Simulation summary

HSE06 run on Y-Pd-Cu-Ga compound Y2PdCu3Ga4 (P-4m2) finished: formation energy = -0.59 eV per atom